[SevenNet-l3i5 (machine-learned potential)] Co₂Pd₃Ni₃ [Pmmm]: VRH shear modulus G = 71.49 GPa, VRH-averaged elastic modulus E = 190.1 GPa, ν_VRH = 0.330, longitudinal acoustic velocity (polycrystalline average) = 5.323 km/s, transverse acoustic velocity vT in polycrystalline form = 2.682 km/s, Debye temperature from elastic constants = 382.7 K
[MACE-MPA-0+D3(BJ) (machine-learned potential)] 1T-Sc₂CCl₂: VRH shear modulus G = 31.38 GPa, VRH-averaged elastic modulus E = 79.11 GPa, elastic tensor component C11 = 163.7 GPa, elastic tensor component C12 = 41.70 GPa, elastic tensor component C13 = 15.52 GPa, elastic tensor component C33 = 71.42 GPa
[PET-OMAD-S (machine-learned potential)] Ag₃Ru₄ [R3̄m]: VRH shear modulus G = 72.76 GPa, VRH-averaged elastic modulus E = 193.0 GPa, elastic tensor component C11 = 361.1 GPa, elastic tensor component C12 = 152.1 GPa, elastic tensor component C13 = 98.90 GPa, elastic tensor component C33 = 275.4 GPa
[DFT-PBEsol] Sc3FeO6 [R-3] (remark: not the ground state): VRH shear modulus G = 76.59 GPa, VRH-averaged elastic modulus E = 201.6 GPa, elastic tensor component C11 = 301.5 GPa, elastic tensor component C12 = 118.4 GPa, elastic tensor component C13 = 140.0 GPa, elastic tensor component C33 = 246.8 GPa
[DFT-PBEsol] silver gallium telluride [P4̄m2]: VRH shear modulus G = 16.41 GPa, VRH-averaged elastic modulus E = 44.37 GPa, elastic tensor component C11 = 71.82 GPa, elastic tensor component C12 = 32.89 GPa, elastic tensor component C13 = 43.57 GPa, elastic tensor component C33 = 66.73 GPa
[SevenNet-0 (machine-learned potential)] Zr₃Nb₃Ge₂Si [P6̄2m]: VRH shear modulus G = 37.91 GPa, VRH-averaged elastic modulus E = 104.9 GPa, elastic tensor component C11 = 202.8 GPa, elastic tensor component C12 = 130.3 GPa, elastic tensor component C13 = 121.6 GPa, elastic tensor component C33 = 199.8 GPa
[EAM (force field)] Ni₃PtCu₄ [P2/m]: VRH shear modulus G = 67.30 GPa, VRH-averaged elastic modulus E = 176.7 GPa, ν_VRH = 0.313, longitudinal acoustic velocity (polycrystalline average) = 4.680 km/s, transverse acoustic velocity vT in polycrystalline form = 2.443 km/s, Debye temperature from elastic constants = 360.4 K
[DFT-PBEsol] LiAgAlInS₄ [I4̄]: VRH shear modulus G = 18.97 GPa, VRH-averaged elastic modulus E = 50.88 GPa, elastic tensor component C11 = 68.14 GPa, elastic tensor component C12 = 44.50 GPa, elastic tensor component C13 = 46.43 GPa
[EAM (force field)] TaAlW₂Mo₂ [I4/mmm]: VRH shear modulus G = 88.89 GPa, VRH-averaged elastic modulus E = 235.3 GPa, elastic tensor component C11 = 345.9 GPa, elastic tensor component C12 = 150.0 GPa, elastic tensor component C13 = 168.1 GPa, elastic tensor component C33 = 332.3 GPa
[Stillinger-Weber (force field)] Hg₃S₂Se [R3m]: VRH shear modulus G = 22.21 GPa, VRH-averaged elastic modulus E = 59.55 GPa, elastic tensor component C11 = 94.01 GPa, elastic tensor component C12 = 49.06 GPa, elastic tensor component C13 = 44.28 GPa, elastic tensor component C33 = 97.93 GPa
[DFT-HSE06] TlUF₆ [R3̄] (remark: doubtful): VRH shear modulus G = 4.66 GPa, VRH-averaged elastic modulus E = 11.82 GPa, elastic tensor component C11 = 21.66 GPa, elastic tensor component C12 = 9.58 GPa, elastic tensor component C13 = 3.48 GPa, elastic tensor component C33 = 9.51 GPa
[PET-OMat-S (machine-learned potential)] Cd₃HgZn₄S₈ [R3m]: VRH shear modulus G = 23.42 GPa, VRH-averaged elastic modulus E = 61.94 GPa, elastic tensor component C11 = 91.59 GPa, elastic tensor component C12 = 39.95 GPa, elastic tensor component C13 = 37.62 GPa, elastic tensor component C33 = 111.1 GPa